compound & space group & case & theory & remark & result \\
\hline
amorphous TiO2 with 4.1 OH per nm² & - & HfCl4 adsorbed on a full inhibitor layer of butanethiol (bound by BuSH + OH* → C4H9S* + H2O; 2.7 per nm²), 1.46 nm² cell & ωB97M-V//r2SCAN+rVV10 & not checked against measurements; one patch of a glass that a learned potential made & molecular E$_{ads}$, negative for exothermic adsorption -2.22 eV \\
In$_{9}$La$_{11}$Ni$_{4}$ & Cmmm & structure optimized with r2SCAN, axes chosen so that b > a > c & r2SCAN + Boltzmann transport with a constant mean free path & not checked against measurements & transverse ordinary magnetoresistance Δρ/ρ$_{0}$ (three-axis mean, B × mean free path = 100 T·nm) 5.3 %; transverse ordinary magnetoresistance Δρ/ρ$_{0}$ (three-axis mean, B × mean free path = 1000 T·nm) 110 %; orbital magnetoresistance with field parallel to current (average of three axes, B times mean free path = 100 T nm) 2.3 %; orbital magnetoresistance with field parallel to current (average of three axes, B times mean free path = 1000 T nm) 24 % \\
Mg-Ti codoped zincblende GaN with 4.17% and 4.17% of the cations replaced, respectively & - & zero stress, one Ga$_{44}$Mg$_{2}$Ti$_{2}$N$_{48}$ special quasirandom structure (SQS) & DFT-LDA & not checked against measurements & lattice parameter a 4.469 Å \\
zirconium disilicide (ZrSi$_{2}$) & Cmcm & stoichiometric composition & r2SCAN + transition-state theory with r2SCAN vibrations & this method missed its lab check on diffusion in compounds; a lower path may exist & Arrhenius activation energy of the b-axis mass-transport diffusion coefficient of complete formula units (not a tracer coefficient) at 300 °C 6.89 eV; lg(D$_{∥b}$/(cm²/s)) for net, non-tracer transport of complete formula units, T = 100 °C -91.0; lg(D$_{∥b}$/(cm²/s)) for net, non-tracer transport of complete formula units, T = 300 °C -58.5; lg(D$_{∥b}$/(cm²/s)) for net, non-tracer transport of complete formula units, T = 400 °C -49.5; Arrhenius prefactor for net mass transport of formula units along [010], non-tracer diffusivity 100 cm²/s; pressure-derived activation volume V$_{a}$ of the formula-unit mass-transport diffusivity (non-tracer), along [010] 1.03 atomic volumes \\
gaseous WI & - & name: tungsten monoiodide & PBE0-D3(BJ)//ωB97X-D3(BJ) & not checked against measurements; includes a large, rough spin-orbit shift; probably a little low, as the bonds to iodine come out too short & vertical EA 1.38 eV \\
perovskite SrTiO$_{3}$:Ca (4 Ca_Sr per 8 f.u.) & - & one quasi-random cell, (110) film at 0% biaxial strain, space group Pm & HSE06 on r2SCAN+rVV10 geometries & not checked against measurements; for one orientation of the dopants & calculated E$_{gap}$ 3.61 eV \\
Al$_{7}$N$_{8}$Sc & Cm & interstitial carbon, atomically ordered alloy & HSE06 hybrid DFT & a lower state may be missing; this method missed its lab check on levels & FWHM at room temperature of the luminescence from hole capture by a centre of charge 0 0.82 eV \\
bare C54-TiSi2(001) & - & surface Ti atom (bonded to H and 7 Si, and to C of the adsorbate; 0.1 Å below the adsorbate-free surface's top heavy atom) beside reacted Ta(NtBu)(NEt2)3 (split into C12H29N3Ta (on Si and Ti) and C4H10N (on Si and Ti)), coverage 0.64 per nm² & r2SCAN+rVV10 & the thin slab distorts; the surface is metastable, as it has a lower form; other products may be lower & Ti–H bond length 2.14 Å; d$_{min}$(Ti–Si) 2.47 Å; longest Ti–Si bond length 2.84 Å; length of the Ti-C bond to the adsorbed species 2.75 Å \\
polar orthorhombic (Pca21) HfO2 with Ca on 3.12% of the cation sites and compensating vacancies on 1.56% of the O sites & - & (001) film at +1% biaxial strain, one quasi-random Hf31CaO63 cell & r2SCAN+rVV10 & - & cell volume normalized per cation site 33.74 Å³; average polar distortion amplitude per anion, measured from the fluorite positions 0.268 Å; half the trace of the in-plane stress tensor (tensile positive) 4.5 GPa \\
RuOF on O-precovered Ru(0001) (3.9 O/nm²) & - & supercell area of 1.02 nm² & rev-vdW-DF2 & this method missed its lab check on clean surfaces & binding energy to the surface (negative if bound) -4.32 eV; change in adsorption energy relative to the clean surface (positive = weaker binding) 0.65 eV \\
gas-phase dissociative electron attachment e⁻ + MoCpMe2 → MoCpMe⁻ + CH3 & - & - & r2SCAN-D4//ωB97X-D3(BJ) & not checked against measurements; a ground state's spin is unsure & thermochemical threshold at 0 K 1.82 eV \\
copper dialuminide (CuAl$_{2}$) & I4/mcm & Cu–Al vacancy pair & r2SCAN meta-GGA & not checked against measurements & ΔV$_{m}$ (c axis) -3.8 Å³; ν* (Vineyard), ∥ c 330 THz; absolute value of the imaginary vibrational frequency at the transition state for the jump along the c axis 1.6 THz \\
zinc-blende-type GaN alloyed with B at a cation fraction of 8.33% & - & zero stress, one Ga$_{44}$B$_{4}$N$_{48}$ special quasirandom structure (SQS) & DFT-LDA & not checked against measurements & lattice parameter a 4.384 Å \\
α-cristobalite SiO$_{2}$(101) surface with a single-silanol density of 4.9 nm⁻² & - & reaction O-BCl2* + H2O + H2O → O-BCl(OH)* + HCl + H2O (co-reactant's ligand exchange; following O-H* + BCl3 → O-BCl2* + HCl; the grafted B is bonded to one O of the surface), 1.63 nm² supercell & RPBE//r2SCAN+rVV10 & r2SCAN+rVV10 missed its lab check on barriers & activation energy from the adsorbed state 0.20 eV; E$_{TS}$ − E(separated reactants) -0.57 eV; energy barrier of the reverse surface reaction, from adsorbed products 0.30 eV; overall reaction barrier, maximum energy rise from any state to a subsequent state, including product desorption 0.37 eV \\
4H-SiC & P63mc & interstitial H, 4H polytype, charge +1, no free-carrier scattering, 1e20 defects/cm³, 300 K, relaxation-time approximation & PBEsol (partly with r2SCAN force constants) + T-matrix and Boltzmann transport & the same calculation in r2SCAN missed its lab check on dopants that give free carriers; the defect's scattering is probably a little low; rough, as an atom is too loosely held to be harmonic; rough, as it relaxed to another structure than r2SCAN's; that move may be an artifact of one k-point; rough, as its distortion may be an artifact of one k-point & frequency below which phonons contribute 50% of κ$_{L}$ 3.8 THz; Λ$_{ph}$ at 50% cumulative κ$_{ph}$ 1100 nm \\
polar orthorhombic ZrO$_{2}$ (space group Pca2_1) with 3.12% of the cations replaced by Ca and 6.25% by Ta & - & zero external stress, single Zr$_{29}$Ta$_{2}$CaO$_{64}$ SQS cell, concerted ferroelectric switching via tetragonal geometry & r2SCAN+rVV10 & this method missed its lab check; real films switch at far lower fields & homogeneous-switching coercive field from the path's steepest slope, forward 11.1 MV/cm; intrinsic E$_{c}$ from the steepest slope of the path (backward) 10.5 MV/cm \\
Ru segregated at the Σ5 (210)[001] symmetric tilt grain boundary in bcc Mo & - & most energetically favourable site, 1 impurity atom per 0.89 nm² & r2SCAN meta-GGA & - & smallest Ru-Mo spacing around the Ru solute 2.51 Å; Bader charge of the ruthenium solute -0.88 e; Voronoi volume of the Ru solute 15.2 Å³ \\
InGaZnO$_{4}$ with an amorphous structure & - & Zn atom (bonded to 4 O; 3.18 Å from the defect) at an O vacancy holding one H (charge +1; as H on metal; the missing O was bonded to 2 In, 1 Ga and 1 Zn; nearest metals In at 2.0 Å, Zn at 2.1 Å, Ga at 2.2 Å, In at 2.8 Å and Zn at 3.2 Å) & LAK on r2SCAN geometries & such values missed their lab check; a learned potential made the glass; the sign means little, as η is near 1 & nuclear quadrupole coupling constant C_Q of ⁶⁷Zn 22.0 MHz \\
β-Ga$_{2}$O$_{3}$ film (C2/m phase, (010) orientation, free-standing, 9 cation layers) & - & indices based on a 12.2 × 3.0 × 5.8 Å unit cell, bare surfaces & LDA on r2SCAN+rVV10 geometries & not checked against measurements & surface formation energy (mean of both faces) 1.70 J/m2; energy relative to the bulk β (C2/m) phase 408.1 meV per cation; absolute vacuum-level difference between the two surfaces 0.00 eV \\
the reaction Al(CH3CH(CH3)O)* → Al* + CH3CH(CH3)O* on Al-terminated γ-TiAl(110) & - & - & RPBE//rev-vdW-DF2 & this method puts whole depositions too far uphill & Δ$_{r}$E for separately adsorbed species 0.68 eV \\
the aqueous cleavage of the Si-O bond of Si(OH)2-O in the ring Si(OH)2O(SiH2O)3 (a cluster model of SiO2) by water (helped by H3PO4) & - & 3 further explicit waters, etchant at 1 mol/L, associative path & ωB97M-V/SMD//B3LYP-D4 & this method missed its lab check & maximum Gibbs energy rise from the reactants or any minimum to a later transition state at 25 °C 93.9 kJ mol⁻¹; log₁₀(k$_{TST}$/s⁻¹) per bond (25 °C, [etchant] = 1 M) -3.7; dilute-limit log k at 25 °C (k = second-order Eyring rate constant per bond in M⁻¹ s⁻¹) -3.7 \\
SiFI* on the Si-terminated hexagonal MoSi$_{2}$(10$\bar{1}$1) surface & - & - & rev-vdW-DF2 & the surface itself rearranges & minimum Si-Si bond length between adsorbate and surface 2.38 Å; closest Si(ads)–Mo(surf) contact 2.47 Å; closest I(ads)–Si(surf) contact 2.81 Å; r(F–Si) within the adsorbate 1.62 Å; r(Si–I) within the adsorbate 2.70 Å \\
indium gallium oxide (amorphous, 2 In per 1 Ga) & - & O atom (bonded to 3 In; 2.67 Å from the defect) at an O vacancy holding two H (charge +2; as one H on metal and a hydroxyl; the missing O was bonded to 3 In and 1 Ga; nearest metals In at 2.1 Å, Ga at 2.1 Å, In at 2.4 Å, In at 2.6 Å and In at 3.3 Å) & r2SCAN meta-GGA & such values missed their lab check; a learned potential made the glass & ¹⁷O C_Q 4.78 MHz; electric-field-gradient (EFG) asymmetry η 0.45 \\
defect complex of an oxygen vacancy and an added sulfur atom near the a-Al$_{2}$O$_{3}$/a-InGaZnO$_{4}$ heterointerface & - & z = 0.4 Å into amorphous Al$_{2}$O$_{3}$, with z = 0 at interface 2 & HSE06 hybrid DFT & one site in one model; this method missed its lab check & one third of the trace of the 17O hyperfine tensor A, atom with the most spin, charge state +1 -126.8 MHz \\